CoAu6Al (P4/mmm); PBEsol (remark: not the ground state; doubtful); ΔHf 0.00 eV atom⁻¹
Nb2In (I4/mmm); PET-OMAD-S (machine-learned potential); elastic stiffness coefficient c44 67.36 GPa; νH 0.346; polycrystalline P-wave velocity 4.704 km s⁻¹; polycrystalline transverse sound velocity 2.285 km s⁻¹; Debye temperature from elastic constants 287.2 K
CuZnO2 (P3m1), -1% uniaxial strain along [1-100]; PBEsol (remark: doubtful); stress along the uniaxial loading direction (positive for tension) -1.029 GPa
Ta4VW5 (P4/mmm); PBEsol; wavenumber of the lowest-lying optical phonon at the Brillouin zone centre (negative if imaginary) 38.58 1/cm
K2PbCl4 (C2/m); PET-OMat-S (machine-learned potential); ΔHf -1.77 eV atom⁻¹
Au2CdSnS4 (I-42m); PBEsol+D3(BJ); volume per atom 23.1 A^3/atom
BaSr2Li4 (Immm); LDA; electronic DOS in a window of about ±0.2 eV centered on the Fermi energy 0.724 states/eV per atom
Zr3AlO (Cmcm), +1% biaxial strain in the (001) plane; HSE12; calculated band gap 0.00 eV